Formula & Space group & Functional & Shear modulus μ [GPa] & Elastic modulus [GPa] & Poisson's ratio ν & Density [g/cm^3] & Bulk modulus (K) [GPa] & Universal anisotropy index A^U & experiment \\
\hline
GeLa$_{6}$Te$_{5}$ & C2/m, monoclinic & r2SCAN+rVV10 & 30.4 & 77.8 & 0.28 & 6.41 & 59.2 & 2.6 & - \\
TiRhPt2 & P4/mmm & r2SCAN meta-GGA & 135 & 344 & 0.28 & 15.4 & 261 & 0.27 & - \\
BiSc$_{2}$ & I4/mmm, tetragonal & r2SCAN meta-GGA & 26.4 & 69.7 & 0.32 & 6.66 & 63.8 & 0.73 & - \\
BaOSeZn & P3m1, trigonal & r2SCAN meta-GGA & 22.5 & 59.5 & 0.32 & 5.39 & 55.8 & 1.4 & - \\
Ca$_{6}$Mg$_{5}$Sr & Cmmm, orthorhombic & r2SCAN meta-GGA & 11.3 & 29.0 & 0.29 & 1.84 & 22.7 & 6.4 & - \\
Al$_{3}$CoLu$_{2}$ & P6$_{3}$/mmc, hexagonal & r2SCAN meta-GGA & 73.1 & 175 & 0.20 & 7.65 & 96.6 & 0.01 & - \\
Al$_{3}$GeSr$_{2}$ & Pmm2, orthorhombic & r2SCAN meta-GGA & 38.6 & 91.0 & 0.18 & 3.38 & 45.1 & 0.42 & - \\
MnRhSn & P6$_{3}$/mmc, hexagonal & r2SCAN meta-GGA & 39.5 & 108 & 0.37 & 9.22 & 138 & 1.4 & - \\
NiPd$_{2}$ & C2/m, monoclinic & r2SCAN meta-GGA & 59.9 & 161 & 0.35 & 10.9 & 174 & 0.78 & - \\
Ba$_{2}$Sb & I4/mmm, tetragonal & r2SCAN+rVV10 & 16.7 & 41.4 & 0.24 & 5.15 & 25.8 & 0.38 & density 5.23 g/cm³ (La2Sb type, X-ray diffraction) \\
Ni$_{2}$SbY$_{2}$ & P4/mbm, tetragonal & r2SCAN meta-GGA & 37.0 & 97.9 & 0.32 & 6.99 & 92.0 & 0.13 & - \\
Ba4AlNbO8 & Cmmm & r2SCAN meta-GGA & 53.0 & 137 & 0.29 & 6.18 & 110 & 0.39 & - \\
AlFeNiTa & F$\bar{4}$3m, cubic & r2SCAN meta-GGA & 105 & 269 & 0.28 & 10.2 & 203 & 0.38 & - \\
ZrIr2 & Fd-3m & r2SCAN meta-GGA & 133 & 341 & 0.29 & 15.7 & 266 & 0.19 & - \\
CoGeRhZn & F$\bar{4}$3m, cubic & r2SCAN meta-GGA & 63.4 & 171 & 0.35 & 9.80 & 185 & 0.40 & - \\
InLa$_{2}$Si & Amm2, orthorhombic & r2SCAN meta-GGA & 36.3 & 90.3 & 0.25 & 5.91 & 59.2 & 0.43 & - \\
Hf3Pd5 & P4/mmm & r2SCAN meta-GGA & 56.2 & 152 & 0.35 & 12.9 & 171 & 1.1 & - \\
CaFe4O6 & Cmcm & r2SCAN+U & 71.6 & 188 & 0.31 & 5.12 & 168 & 0.23 & - \\
AlPSe4 & P-42c & r2SCAN+rVV10 & 9.6 & 24.8 & 0.29 & 3.76 & 17.4 & 4.4 & - \\
Ag$_{5}$AsSe$_{4}$ & P1, triclinic & r2SCAN+rVV10 & 10.4 & 28.3 & 0.36 & 6.95 & 30.9 & 1.6 & - \\
Ga$_{3}$IrSr$_{3}$ & C2/m, monoclinic & r2SCAN meta-GGA & 13.1 & 35.5 & 0.35 & 5.81 & 36.5 & 6.8 & - \\
Pd$_{5}$SrY$_{4}$ & P4/mmm, tetragonal & r2SCAN meta-GGA & 29.8 & 79.4 & 0.33 & 7.28 & 79.8 & 0.15 & - \\
HfN$_{4}$ScZr$_{2}$ & P2/m, monoclinic & r2SCAN meta-GGA & 172 & 421 & 0.22 & 8.16 & 255 & 0.14 & - \\
C$_{2}$GaHf$_{4}$Te & P$\bar{6}$m2, hexagonal & r2SCAN meta-GGA & 106 & 256 & 0.21 & 11.5 & 148 & 0.01 & - \\
Ge$_{4}$LaSr & I$\bar{4}$m2, tetragonal & r2SCAN meta-GGA & 28.4 & 73.5 & 0.29 & 5.79 & 59.1 & 0.09 & - \\
AlC$_{2}$LiN$_{4}$ & Pbcn, orthorhombic & r2SCAN meta-GGA & 48.0 & 125 & 0.30 & 2.39 & 89.3 & 3.4 & - \\
BNiTa & Cmcm, orthorhombic & r2SCAN meta-GGA & 165 & 411 & 0.25 & 12.6 & 273 & 0.37 & - \\
Ge$_{4}$Ni$_{2}$SrY & Amm2, orthorhombic & r2SCAN meta-GGA & 48.9 & 125 & 0.27 & 6.53 & 91.1 & 0.22 & - \\
V2W3Cr4 & P-3m1 & r2SCAN meta-GGA & 110 & 277 & 0.26 & 11.8 & 190 & 0.38 & - \\
Zn2CoF6 & C2/c & r2SCAN+U & 25.6 & 68.4 & 0.34 & 4.87 & 65.1 & 1.3 & - \\
C$_{2}$H$_{6}$MnO$_{6}$S & Fddd, orthorhombic & r2SCAN+U+rVV10 & 18.2 & 47.1 & 0.30 & 2.46 & 33.7 & 1.2 & - \\
Li$_{3}$YI$_{6}$ (lithium yttrium iodide) & C2, monoclinic & r2SCAN+rVV10 & 10.4 & 25.8 & 0.24 & 4.40 & 16.4 & 0.26 & - \\